Computed values

Compound	Case	Functional	Remark	Result
aqueous cleavage of the Si-O bond of SiF3-OH by OH⁻	microsolvated by 3 extra waters, 1 mol/L etchant, associative route	ωB97M-V/C-PCM//B3LYP-D4	this method missed its lab check	complexation free energy at 25 °C (reactant complex minus separated reactants) -52.9 kJ/mol; first transition-state Gibbs energy referenced to infinitely separated reactants (silicon–oxygen bond formation and 2 hydrogen transfers, 25 °C) -8.9 kJ/mol; relative Gibbs energy of intermediate 1 (adduct, 25 °C, separated reactants = 0) -81.6 kJ/mol; free energy of the second transition state (formation of the Si–O bond) relative to the isolated reactants at 25 °C -46.2 kJ/mol; relative free energy at 25 °C of the adduct formed as the second intermediate, with the sum of the isolated reactants set to zero -48.5 kJ/mol; Gibbs energy ΔG of transition state 3 (involving 2 hydrogen transfers) at 25 °C referenced to the reactants at infinite separation -8.6 kJ/mol
aqueous In–O cleavage reaction between NH2OH (reacting at its O site) and In(OH)2(H2O)-OIn(OH)2(H2O) (a molecular model of In2O3)	3 additional explicit waters, etchant concentration 1 mol/L, via initial coordination of the entering group to the metal	r2SCAN-D4/SMD//B3LYP-D4	this method missed its lab check; includes the metal's uptake of water; the metal may hold too few waters; forms with a further bridge, which can be much lower, were left out	complexation free energy at 25 °C (reactant complex minus separated reactants) -36.0 kJ/mol; relative Gibbs energy of TS1 (In-O formation, 25 °C, separated reactants taken as zero) -19.6 kJ/mol; ΔG(INT1) at 25 °C relative to separated reactants (scissile bond intact, incoming non-water ligand coordinated to the metal) -49.5 kJ/mol; Gibbs free energy of the second intermediate (bond intact, new non-water ligand on the metal) relative to the separated reactants at 25 °C -54.2 kJ/mol; Gibbs free energy change from the isolated reactants to transition state 3 (indium–oxygen bond scission) at 25 °C -23.1 kJ/mol; ΔGPC relative to isolated reactants (T = 25 °C) -28.3 kJ/mol